DFT results

crystal	case	method	remark	σ_surf along the 5.27 Å cell vector (tension-positive convention) [N/m]	surface stress τ transverse to the 5.27 Å unit-cell edge (τ > 0 tensile) [N/m]	magnitude of the shear component of the surface stress along the 5.27 Å axis [N/m]
isolated slab with 6 metal-atom layers built from bulk ferroelectric Pca21 ZrO2 in the (011) orientation	polarization along c, per 38 Å² cell: 3 H2O on each side, 1 H⁺ removed from the positive side and added to the negative side	r2SCAN+rVV10	not checked against measurements	-0.61	0.70	0.07